Computed values

## monoclinic 1T'-WTe2, 2D form, 4 layers
HSE06+D3(BJ) results
N(E) within ~0.2 eV of EF: 0.095 states/eV per atom

## ScHfTi2Sb2 in I4mm, (100) surface, 7.9 Å film
r2SCAN results
N(E) within ~0.2 eV of EF: 1.228 states/eV per atom

## SrLa4Se5 in #139, (110) surface plane, 12.1 Å film
BEEF-vdW results
N(E) within ~0.2 eV of EF: 0.684 states/eV per atom

## WMoPd4 in P4/mmm, (101) surface, 10.6 Å film
r2SCAN results
N(E) within ~0.2 eV of EF: 0.724 states/eV per atom

## Ti6GeSi2 in #189
HSE06 results
N(E) within ~0.2 eV of EF: 0.440 states/eV per atom

## Hf5Ga in #65
LDA results
N(E) within ~0.2 eV of EF: 1.061 states/eV per atom

## TiNb3C3 in #160, (11-20) surface plane, 6.2 Å film
HSEsol results
remark: doubtful: the k-mesh, or the interpolation on it, may be too coarse
N(E) within ~0.2 eV of EF: 0.404 states/eV per atom

## CeNiSb2 in #129, (101) surface plane, 11.8 Å film
PBEsol results
N(E) within ~0.2 eV of EF: 1.903 states/eV per atom

## FeCo2B, (010) film, about 10 Å thick
r2SCAN results
N(E) within ~0.2 eV of EF: 0.555 states/eV per atom
spin polarization near EF: -43.45 %
maximum local spin moment: 2.814 μ_B

## Sc3SiTe2 in C2/m, (010) surface, 6.0 Å film
HSE06 results
N(E) within ~0.2 eV of EF: 0.379 states/eV per atom

## BaCa2Au2 in #139
MS-PBEl results
N(E) within ~0.2 eV of EF: 0.596 states/eV per atom

## Rh2B, (001) slab, about 8 Å thick
optB88-vdW results
N(E) within ~0.2 eV of EF: 1.033 states/eV per atom